| compound | symmetry | case | theory | result | measured |
|---|---|---|---|---|---|
| Ba1 I1 O6 Rh1 | P312, trigonal | at 5 GPa | LDA | computed direct gap E_g,dir 1.956 eV | - |
| C10H10Cl2HgN6O2 | P-1, triclinic | at 1.5 GPa | r2SCAN+D3(BJ) | computed direct gap E_g,dir 2.376 eV | - |
| Cl1 I1 Te1 Zr1 | R3m, rhombohedral | - | rVV10 | computed direct gap E_g,dir 0.705 eV | - |
| C8H26Ga2N4 | P-1 | - | HSE06+D3 | computed direct gap E_g,dir 4.978 eV | - |
| zinc-blende beryllium selenide | F-43m, cubic | under biaxial strain of -1% in the (111) plane | HSE | computed direct gap E_g,dir 5.516 eV; harmonic average of the effective mass of holes over crystal directions 0.353 m_0; energy difference ΔE with respect to the unstrained lattice 2.263 meV/atom; average in-plane stress (tensile positive) -2.058 GPa | unstrained BeSe (zincblende, F-43m): smallest direct gap 5.5 eV (direct gap at zone centre) |
| Al1 Cd3 O6 Sc1 | R3m, rhombohedral | - | LDA | computed direct gap E_g,dir 0.698 eV | - |
| C5H5NO3S | P21/c | - | DD-RSH-CAM | computed direct gap E_g,dir 6.253 eV | - |
| Li2 Mo1 Te4 | I-42m, tetragonal | at 3 GPa | HSE | computed direct gap E_g,dir 0.935 eV | - |
| Ag2GeSSe2 | Cmc21 | +1.2% biaxial strain in the (001) plane | HSE | computed direct gap E_g,dir 1.441 eV; energy difference ΔE with respect to the unstrained lattice 1.933 meV/atom; average in-plane stress (tensile positive) 0.871 GPa | - |
| Hf1 Mn1 O4 | P2_1/c, monoclinic | - | HSE | computed direct gap E_g,dir 2.374 eV; largest local magnetic moment (spin contribution) 2.939 μB | - |
| InTaF6 | R-3 | - | GGA-PBEsol | computed direct gap E_g,dir 3.572 eV | - |
| Al3 In1 P4 | Amm2, orthorhombic | - | evGW0@PBEsol | computed direct gap E_g,dir 2.146 eV | - |
| Co1 H6 Rb3 | Fm-3m, cubic | - | r²SCAN | computed direct gap E_g,dir 2.543 eV | - |
| C6H8I4Hg2N2 | P-1, triclinic | - | HSE06+D3 | computed direct gap E_g,dir 3.668 eV | - |
| Al2 La1 O6 Y1 | P4/mmm, tetragonal | - | r2SCAN+SOC | computed direct gap E_g,dir 4.042 eV | - |
| InB3N4 | Cm | - | AM05 | computed direct gap E_g,dir 0.217 eV | - |